H₄GeNCl₃ [R3, rhombohedral], under 0.5 GPa pressure
functional: rVV10
remark: doubtful: it relaxed to a cell whose proportions differ from the given one's by over 8%
computed bandgap: 1.8 eV

cubic antiperovskite Sr₃SiO [Pm-3m, cubic]
functional: SevenNet-l3i5 (machine-learned potential)
remark: without LO-TO splitting
highest phonon wavenumber at q = 0 (without LO–TO splitting): 256 cm⁻¹

LaZnSi [P-6m2, hexagonal]
functional: HSE
lowest ω_opt(Γ) (< 0 if imaginary): 117.5 cm⁻¹

Pb₄CdS₅ [I4/m, tetragonal]
functional: GGA-PBEsol
C13: 19.69 GPa
C33: 137.8 GPa
C44: 17.25 GPa
isotropic Poisson ratio (VRH): 0.299
polycrystalline longitudinal sound velocity: 3.619 km/s
transverse acoustic velocity v_T in polycrystalline form: 1.938 km/s

In₂Bi₂Se₅ [P-3m1, trigonal], (0001)-plane biaxial strain: -3%
functional: r²SCAN+D3(BJ)
remark: without LO-TO splitting
highest phonon wavenumber at q = 0 (without LO–TO splitting): 186 cm⁻¹

Ta₂Nb₄Mo₅W [Cm, monoclinic]
functional: GGA-PBEsol
incompressibility: 240 GPa

MgScInSi [Pmmm]
functional: AM05
enthalpy of formation: -0.3 eV per atom

SrNi2B2N [I4/mmm], on the lattice of SrRh2B2N
functional: GGA-PBEsol
electronic density of states near the Fermi level (within about 0.2 eV): 0.543 states/eV per atom
isotropically averaged Drude plasma energy: 4.325 eV
unscreened plasma energy in the basal plane: 4.580 eV
c-axis unscreened plasma energy: 3.761 eV
mean ρ_0 × λ over crystal directions: 11.17 10⁻¹⁶ Ω m²
in-plane ρ_0 × λ (⊥ c): 9.757 10⁻¹⁶ Ω m²

Ta₄Ni₃ [P6/mmm, hexagonal]
functional: PBEsol+DMFT
largest screened d-shell local moment in the paramagnetic phase: 0.081 μ_B
highest instantaneous on-site magnetic moment of the d electrons: 1.074 μ_B
quasiparticle mass renormalization: 1.139

Mg2Hf3Cu [P4/mmm]
functional: GGA-PBEsol
electronic density of states near the Fermi level (within about 0.2 eV): 1.067 states/eV per atom
C11: 94.34 GPa
C12: 94.10 GPa
C13: 69.30 GPa
C33: 109.0 GPa
C44: 59.49 GPa

HfAuCoZn [F-43m, cubic]
functional: PBEsol+SOC
remark: not the ground state
electronic density of states near the Fermi level (within about 0.2 eV): 0.732 states/eV per atom
largest single-site spin moment (m_max): 0.939 μ_B
maximum absolute local orbital moment: 0.070 μ_B

SrRuSn₃ [I4mm, tetragonal]
functional: GGA-PBEsol
bulk resistivity × MFP, c direction: 16.42 10⁻¹⁶ Ω m²